Calculated properties

| Crystal | Symmetry | Theory | Voigt–Reuss–Hill shear modulus [GPa] | VRH Young's modulus [GPa] | C11 [GPa] | C12 [GPa] | C13 [GPa] | C33 [GPa] |
|---|---|---|---|---|---|---|---|---|
| Ge2V2Zr | P4/mbm, no. 127 | PET-OMat-S (machine-learned potential) | 74.87 | 191.4 | 243.8 | 98.87 | 99.85 | 213.9 |
| Bi2CaCdN2Sr4 | P4/mmm, no. 123 | BEEF-vdW | 34.74 | 82.66 | 86.37 | 14.92 | 26.77 | 91.41 |